Simulation summary

Ti$_{2}$PbSrO$_{6}$ (space group I-42m, No. 121) | PBEsol (remark: doubtful) | average electron effective mass: 0.63 m_e
AuAgCs$_{2}$I$_{3}$Cl$_{3}$ (space group Fmm2, No. 42) | PBE | average electron effective mass: 0.56 m_e
BiSbSe$_{2}$Te (space group R-3m, No. 166) | PBEsol+D3 | average electron effective mass: 0.11 m_e
HgCd$_{2}$Mg$_{2}$S$_{5}$ (space group R3m, No. 160) | PBE+D3 | average electron effective mass: 0.16 m_e
Lu2AlGaO6 (space group R3) | PBE+D3(BJ) | average electron effective mass: 0.37 m_e
Ca$_{6}$N$_{2}$SbAs (space group Fm-3m, No. 225) | LDA | average electron effective mass: 0.20 m_e
Sn$_{3}$ZrS$_{8}$ (space group P2/m, No. 10) | PBE+D3(BJ) | average electron effective mass: 0.55 m_e
BaPCl (space group Cc, No. 9) | PBE+SOC (remark: doubtful) | average electron effective mass: 0.50 m_e
AlScGaIn$_{3}$N$_{6}$ (space group Cm, No. 8) | r²SCAN | average electron effective mass: 0.20 m_e
Zn$_{3}$Mg$_{3}$Hg$_{2}$S$_{4}$Se$_{4}$ (space group P1, No. 1) | PBE | average electron effective mass: 0.13 m_e
PbGeTi2O6 (space group I4mm) | PBE (remark: doubtful) | average electron effective mass: 1.27 m_e
lithium indium oxide (LiInO$_{2}$) (space group R-3m, No. 166) | LDA | average electron effective mass: 0.33 m_e